Computed values

A neutral Ag-site vacancy (next to 3 Ag and 5 Au) in orthorhombic Ba₂Au₅Ag₅ (Pmmm) (24-atom simulation cell, with respect to the elemental phases) was studied in r2SCAN+SOC (remark: doubtful: it includes the strain energy of another functional's geometry), where its formation enthalpy equals 0.74 eV.
orthorhombic CaNb₂IrPt (Fmm2) was studied in PBEsol+DMFT, where its largest long-lived d-shell local moment in the paramagnetic state equals 0.111 Bohr magnetons, its maximum short-time (τ = 0) d-shell moment equals 1.755 Bohr magnetons and its QP mass enhancement equals 1.088.
Within PBEsol, Sb substituting for Si in Ir2Ni4GaSi (P-4m2) (1 in 4) (remark: doubtful) is found to have a total spin moment per cell of 4.752 Bohr magnetons.
Within mBEEF, Ge substituting for Bi in PbBiO2Cl (P21/m) (1 in 8) (remark: doubtful: it includes the strain energy of another functional's geometry) is found to have an energy of substitution of 0.53 eV.
A Sn-on-Nb substitution in trigonal NbMoN (P3m1) (site fraction 1/9) was studied in r2SCAN, where its energy of substitution equals 2.50 eV.
LiNbO3-type MgTiO₃ was studied in HSE06, where its theoretical max. energy gap near EF equals 5.143 eV and its theoretical HOMO-LUMO gap equals 5.143 eV. When MgTiO3 (geikielite, R-3) is measured, the band gap is 3.7 eV.
hexagonal Rb₂NaP (101̄0) (P6₃/mmc) (9.1 Å thick layer) was studied in sX-LDA (remark: doubtful: the gap is so narrow that the bands may be crossed or inverted), where its theoretical lowest direct band-gap energy E_dir equals 0.152 eV.
BaB6 (Pm-3m) was studied in HSE12, where its theoretical max. energy gap near EF equals 0.759 eV and its theoretical HOMO-LUMO gap equals 0.759 eV.
A neutral In-on-Al antisite (site 1 of 2) in Sc2InAl2N5 (Imm2) (50-atom cell, from the pure elements) was studied in r2SCAN+D3(BJ), where its formation enthalpy equals 3.16 eV.
V2CS (R-3m) was studied in HISS, where its theoretical energy band gap equals 0.00 eV.
A neutral Al-site vacancy (site 3 of 4) in monoclinic ordered In₀.₂₅Ga₀.₂₅Al₀.₅N (Pm) (simulation box of 32 atoms) was studied in PBEsol (remark: doubtful: the cell, or its vacuum, may be too small for this result), where its total spin moment per cell equals 1 Bohr magnetons and its largest single-site spin moment (m_max) equals 0.427 Bohr magnetons.
Within r2SCAN, tetragonal YAuCuSi₂ (I4̄m2) is found to have a lattice constant a of 4.070 angstrom, a cell length c of 10.23 angstrom, a D_calc of 7.952 g/cm³, an average nearest-neighbor distance ⟨dNN⟩ of 2.532 angstrom and a smallest interatomic separation of 2.308 angstrom.
Within r2SCAN+rVV10, a vanadium-on-Hf substitution in monoclinic HfCl₂Br₂ (P2/c) (site fraction 1/6) is found to have a total spin moment per cell of 1 Bohr magnetons and a largest single-site spin moment (m_max) of 1.072 Bohr magnetons.
Within LDA, orthorhombic Cu₂Au₂InSb (Imm2) (remark: doubtful: it includes the strain energy of another functional's geometry) is found to have a formation energy from the elements of 0.05 eV atom⁻¹.
tetragonal Nb₂Ni (I4/mcm) was studied in r2SCAN+rVV10, where its mean atomic volume equals 15.5 Å3/atom.
rhombohedral La₄Cu₄S₇O (R3m) was studied in evGW0@PBEsol, where its onset energy of strong light absorption (abs. coeff. 10/μm) equals 2.900 eV, its R at 589 nm equals 20.03 %, its index of refraction at 589 nm equals 2.620, its extinction coefficient κ (λ = 589 nm) equals 0.000, its index of refraction at 193 nm equals 2.071 and its extinction coefficient κ (λ = 193 nm) equals 1.274.
A Re-on-Nb substitution in fergusonite LaNbO₄ (C2/c) (site fraction 1/4) was studied in r2SCAN (remark: doubtful: the result may have an error that comes from the set-up or the analysis), where its largest single-site spin moment (m_max) equals 0.964 Bohr magnetons.
A Si-on-Al substitution in trigonal AlTaC₂ (P3m1) (site fraction 1/9) was studied in OFR2 (remark: doubtful: it includes the strain energy of another functional's geometry), where its energy of substitution equals 0.51 eV.
Within r2SCAN, tetragonal CsHS (101) (I4/m) (18.0 Å thick layer) is found to have a valence band maximum below the vacuum level of 4.62 eV.
A neutral Ni-site vacancy (site 2 of 3) in tetragonal Ni₆Sb (P4/mmm) (simulation box of 28 atoms) was studied in PBEsol+DMFT, where its largest long-lived d-shell local moment in the paramagnetic state equals 0.342 Bohr magnetons and its maximum short-time (τ = 0) d-shell moment equals 1.035 Bohr magnetons.
Within r2SCAN+SOC, rhombohedral In₅NP₂Sb₂ (112̄0) (R3m) (8.4 Å thick layer) is found to have a valence band maximum below the vacuum level of 5.03 eV.
Within MS1, a Pb-on-Pt substitution in orthorhombic NbPt₂ (Immm) (site fraction 1/18) (remark: doubtful: it includes the strain energy of another functional's geometry) is found to have an energy of substitution of 2.32 eV.
rhombohedral Ag₂CuAl₂ (101̄1) (R3̄m) (7.4 Å thick layer) was studied in r2SCAN, where its E_vac − EF equals 4.17 eV.
Within HSE06, orthorhombic Zr₂Zn₃ (110) (Fdd2) (7.7 Å thick layer) is found to have a theoretical energy band gap of 0.00 eV.
Within HSE06, a Ti-on-Sc substitution in trigonal Sc₃RuGa₃Ge₂ (P31m) (site fraction 1/9) is found to have an energy of substitution of 1.03 eV.
LaGa3Al4O12 (Cm) was studied in PBEsol, where its orientationally averaged electronic relative permittivity εr,∞ equals 3.712 and its directionally averaged long-wavelength refractive index equals 1.927.
Br substituting for S (site 2 of 4) in ZrSn3S6Te2 (Cm) (1 in 12) was studied in LDA, where its density of states within about 0.4 eV of the Fermi energy equals 0.246 states/eV per atom.
Within MS1, tetragonal Ti₄Mo (I4/m) (remark: doubtful: it includes the strain energy of another functional's geometry) is found to have a formation energy from the elements of -0.03 eV atom⁻¹.
Y2Ge3N4O3 (P-421m) was studied in PBEsol, where its electron effective mass m* equals 0.47 mₑ.
monoclinic Ta₂RuSi₂ (C2/m) was studied in r2SCAN+rVV10, where its density of states within about 0.4 eV of the Fermi energy equals 0.428 states/eV per atom.
A Be-on-Si substitution in tetragonal Hf₃Si₂ (P4/mbm) (site fraction 1/12) was studied in PET-OMat-S (machine-learned potential), where its energy of substitution equals 1.72 eV.
Within r2SCAN, a Fe-on-Nb substitution in monoclinic VNb₂TaO₈ (P2/m) (site fraction 1/4) is found to have a density of states within about 0.4 eV of the Fermi energy of 0.210 states/eV per atom, an electron spin polarization in an energy window around EF of 33.63 %, a total spin moment per cell of 9.053 Bohr magnetons and a largest single-site spin moment (m_max) of 3.523 Bohr magnetons.